compound  space group  system  functional  result
TaNa3Cl2F6  P2_1  (001) facet, same orientation, cut at a different position  r²SCAN+rVV10  surface energy per unit area 0.14 J/m²
CsHgSbSe3  P21/c  -  the study of doping limits (r²SCAN+rVV10, against HSE06's band edges)  n-type pinning energy below the CBM 0.36 eV
Lu3CaO2N2  P4/mmm  (001) facet  DFT (PBE)  surface energy per unit area 0.93 J/m²
In2O3: In2O3 with 3 O and 1 H added, in charge state −1, structure e63995  -  -  Ours   (PBEsol)  energy relative to the initial configuration -0.39 eV